First-principles data

1. ordered PbZr₀.₅Ti₀.₅O₃ (space group R3m), Niᵢ: r²SCAN Bader charge of the Ni atom in charge state +4 1.11 e, Bader charge of the Ni atom in charge state +3 1.16 e, Bader charge of the Ni atom in charge state +2 0.96 e, Bader charge of the Ni atom in charge state +1 0.71 e, Bader charge of the Ni atom in charge state 0 0.34 e
2. monoclinic ZrO2 (space group P21/c), interstitial Ni: r²SCAN Bader charge of the Ni atom in charge state +3 1.25 e, Bader charge of the Ni atom in charge state +2 0.97 e, Bader charge of the Ni atom in charge state +1 0.72 e, Bader charge of the Ni atom in charge state 0 0.33 e